Crystal & Space group & System & Theory & Remark & Result \\
\hline
AlN & - & Sc–Ti complex (Sc$_{Al}$–Ti$_{Al}$), 0 charge state, S = 1/2, symmetry close to Cs & DD-PBE0 on HSE06 geometries & - & total aluminum spin population 0.04 electrons; total nitrogen spin population 0.09 electrons; total scandium spin population 0.03 electrons; total titanium spin population 0.83 electrons \\
HfZrO4 & Pc & Al on Zr's site next to La on Zr's site, polar orthorhombic phase, Hf and Zr in alternate (001) planes, charge -1, spin 1/2, about C1 symmetry & r2SCAN on HSE06 geometries & this charge is never the stable one & total aluminum spin population -0.01 electrons; total hafnium spin population -0.01 electrons; total lanthanum spin population 0.02 electrons; total oxygen spin population 1.00 electrons; total zirconium spin population -0.01 electrons \\
corundum (Al$_2$O$_3$) & - & Ca–Zr complex (Ca$_{Al}$–Zr$_{Al}$), q = +2, S = 1, approximate C1 symmetry & PBEsol on HSE06 geometries & - & total aluminum spin population -0.01 electrons; total calcium spin population 0.03 electrons; total oxygen spin population 1.98 electrons; total zirconium spin population 0.00 electrons \\
monoclinic ZrO2 & P21/c & Al on Zr's site next to N on O's site, charge +3, spin 1/2, on the O site with 3 Zr at a mean 2.09 Å, about C1 symmetry & HSE06 hybrid DFT & - & total aluminum spin population 0.01 electrons; total nitrogen spin population 0.56 electrons; total oxygen spin population 0.39 electrons; total zirconium spin population 0.04 electrons \\